Computed values

According to HSE06, ordered Mg0.5Cd0.5Y3Al2 in P4/mmm (2 + 2 superlattice) has a DOS near EF (about ±0.4 eV) of 0.413 states/eV per atom.
At the LDA (VWN) level, Sn4Ir4MgLi in Pmm2 (1 + 1 superlattice) shows a DOS near EF (about ±0.4 eV) of 0.422 states/eV per atom.
According to PBEsol, AuCdTi2 in P2_1/m (4 + 4 superlattice) has a DOS near EF (about ±0.4 eV) of 0.758 states/eV per atom.
At the HSE06 level, BiSnSe3 in P2_1/m shows a DOS near EF (about ±0.4 eV) of 0.341 states/eV per atom.
According to PBEsol+SOC, Ti2SeS in P-6m2 (1 + 1 superlattice) has a DOS near EF (about ±0.4 eV) of 0.382 states/eV per atom.
According to HSE12s+SOC, Ni2PtCoIr4 in P-4m2 (2 + 2 superlattice) has a DOS near EF (about ±0.4 eV) of 0.600 states/eV per atom.
At the optB86b-vdW level, CuCr3 in Pm-3n shows a DOS near EF (about ±0.4 eV) of 1.135 states/eV per atom.
According to r²SCAN, InPd2Cu2Li in Imm2 (1 + 1 superlattice) has a DOS near EF (about ±0.4 eV) of 0.291 states/eV per atom.
According to HSE06, CoRhW2 in P4/mmm has a DOS near EF (about ±0.4 eV) of 0.408 states/eV per atom.
According to rSCAN, Co2Al2Ge in P-3m1 has a DOS near EF (about ±0.4 eV) of 0.590 states/eV per atom.
According to LDA, TiY3O in Pm-3m has a DOS near EF (about ±0.4 eV) of 1.248 states/eV per atom.
At the rev-vdW-DF2 level, CVMo in P3m1 (1 + 1 superlattice) shows a DOS near EF (about ±0.4 eV) of 0.508 states/eV per atom.
At the v2-sregTM level, LaPdGa2Ge in Imm2 shows a DOS near EF (about ±0.4 eV) of 0.271 states/eV per atom.
According to r²SCAN, LuY in P-3m1 (4 + 4 superlattice) has a DOS near EF (about ±0.4 eV) of 1.558 states/eV per atom.
At the MS-B86bl level, ordered Ti3Te0.5S0.5 in Amm2 (1 + 1 superlattice) shows a DOS near EF (about ±0.4 eV) of 0.844 states/eV per atom.
At the vdW-DF-cx level, AlAuPt in Cmmm (1 + 1 superlattice) shows a DOS near EF (about ±0.4 eV) of 0.306 states/eV per atom.